r2SCAN meta-GGA gives orthorhombic KFe$_4$N$_4$ [Cmmm, no. 65] a density of 3.71 g/cm³, a cohesive energy of 4.34 eV/atom and a states at Fermi level of 0.359 per eV per atom.
r2SCAN+U predicts that SrCo3(P2O7)2 [P21/c] has a density of 3.97 g/cm³ and an energy above competing phases of -7 meV/atom.